Simulation summary

GGA-PBE run on AlGaLi₂S₄ (space group Pc) finished: net magnetization = 0.00 Bohr magnetons per atom
r²SCAN run on Gd3MgPtAu (space group P3m1) finished: net magnetization = 3.70 Bohr magnetons per atom
GGA-PBE run on PN₂ (space group Pa3̄) finished: net magnetization = 0.00 Bohr magnetons per atom
r²SCAN run on USrBa₂O₆ (space group P2₁/c) finished: net magnetization = 0.00 Bohr magnetons per atom
HSE run on yttrium phosphide (YP) (space group F4̄3m) finished: net magnetization = 0.00 Bohr magnetons per atom
r²SCAN+rVV10 run on Fe5GeTe2 (space group Cm) finished: net magnetization = 0.00 Bohr magnetons per atom
r²SCAN+D4 run on GaN2Cl3 (space group P63mc) finished: net magnetization = 0.00 Bohr magnetons per atom
r²SCAN+rVV10 run on radium chloride (RaCl₂) (space group Fm3̄m) finished: net magnetization = 0.00 Bohr magnetons per atom
r²SCAN+rVV10 run on CsHBrCl (space group Ima2) finished: net magnetization = 0.00 Bohr magnetons per atom
r²SCAN run on Ni₂W₂TaC₃ (space group I4/mmm) finished: net magnetization = 0.00 Bohr magnetons per atom
r²SCAN run on Pt₇U₃ (space group I4/mmm) finished: net magnetization = 0.00 Bohr magnetons per atom
GGA-PBE run on Ta₂Hf₃Fe₂O₁₃ (space group P1) finished: net magnetization = 0.00 Bohr magnetons per atom